Cr3Si (Pm-3n): theory against experiment

Shear modulus
- measured: 137 GPa
- calculated, r2SCAN+rVV10: 166 GPa
- calculated, PBE0: 73.3 GPa
- calculated, HSEsol: 77.8 GPa
- calculated, optB88-vdW: 148 GPa
- calculated, OFR2: 169 GPa
- calculated, vdW-DF2: 132 GPa
- calculated, vdW-DF-cx: 163 GPa
- calculated, r2SCAN+D3: 171 GPa
- calculated, r²SCAN: 160 GPa
- calculated, LDA: 172 GPa
- calculated, HSE06: 71.2 GPa
- calculated, PBEsol: 167 GPa
- calculated, PBE: 155 GPa
- calculated, AM05: 170 GPa